Computed values

Formula & Space group & System & Method & Remark & Formation enthalpy [eV/atom] \\
\hline
CaPdAg & Imma, No. 74 & - & optPBE-vdW & doubtful: it includes the strain energy of another functional's geometry & -0.54 \\
CsCaBN2 & I-4m2, No. 119 & - & DFT-PBEsol & - & -0.50 \\
Hf2ZrTiO8 & Cmm2, No. 35 & - & SevenNet-0 (machine-learned potential) & - & -3.37 \\
Na2Mg2PAs & P4mm & - & SCAN & doubtful: it includes the strain energy of another functional's geometry & -0.76 \\
NbIrCuAl & F-43m, No. 216 & - & DFT-HSE06 & doubtful: it includes the strain energy of another functional's geometry & -0.65 \\
Mg3Pd2Ag3 & P-62m, No. 189 & - & DFT-PBEsol & - & -0.36 \\
InGeAsS & P3m1, No. 156 & - & r2SCAN+rVV10 & - & -0.36 \\
Nb8CuAg3 & I4mm, No. 107 & - & DFT-r2SCAN & - & 0.12 \\
Rb3AuI2 & Immm, No. 71 & - & vdW-DF2 & - & -1.53 \\
Ge3STe2 & Cm, No. 8 & - & DFT-r2SCAN & - & -0.07 \\
tantalum digermanide & P6_222, No. 180 & - & vdW-DF3-opt2 & - & -0.23 \\
yttrium oxybromide & R-3m, No. 166 & - & DFT (LDA) & - & -3.54 \\
Ti2NbGa & Fm-3m, No. 225 & - & PET-OMat-S (machine-learned potential) & - & -0.25 \\
AgYSn2 & P4/mmm, No. 123 & - & DFT-PBEsol & - & -0.52 \\
MnAl5 & P-62m, No. 189 & - & SCAN & - & -0.09 \\
ordered Sr0.5Ca0.5Te & P4/mmm, No. 123 & - & BLYP & - & -1.89 \\
CrTiSi2C4 & P3m1, No. 156 & - & MACE-MPA-0 (machine-learned potential) & - & 0.00 \\
A15 vanadium-gallium & Pm-3n, No. 223 & - & mBEEF & - & -0.23 \\
HfNbMo & Imma, No. 74 & - & DFT-HSE06 & doubtful: it includes the strain energy of another functional's geometry & -0.08 \\
MoAlC & P4/nmm, No. 129 & - & RPA@r2SCAN & - & 0.12 \\
NiRh2Ga3 & P4/mmm, No. 123 & - & BLYP & - & -0.37 \\
Ga2AlPAs2 & Imm2 & - & DFT-PBEsol & - & -0.38 \\
Zr2CoRh & P4/mmm, No. 123 & - & DFT-HSE06 & - & -0.75 \\
SrMgPdGe2 & I-4m2, No. 119 & - & DFT-PBEsol & - & -0.63 \\
HgSiSe & Pmn2_1, No. 31 & - & SCAN+rVV10 & - & 0.07 \\
TaZn3 & P-6m2, No. 187 & - & DFT-HSE06 & doubtful: it includes the strain energy of another functional's geometry & 0.05 \\
magnesium boron nitride & P4/mmm, No. 123 & started as P4/mmm & PET-OMat-S (machine-learned potential) & - & -0.87 \\
GeGaAsTe & P3m1, No. 156 & - & HSE06+D3(BJ) & doubtful: it includes the strain energy of another functional's geometry & -0.15 \\
CaMg2Hg2 & I4/mmm & - & MS0 & - & -0.49 \\
TiAg2 & I4/mmm & - & AM05 & doubtful: it includes the strain energy of another functional's geometry & 0.04 \\
SrH4O2BrCl & Cm & - & MS1 & - & -1.50 \\
ordered GaP0.4As0.6 & I-4m2, No. 119 & - & PBEsol+D3(BJ) & - & -0.31 \\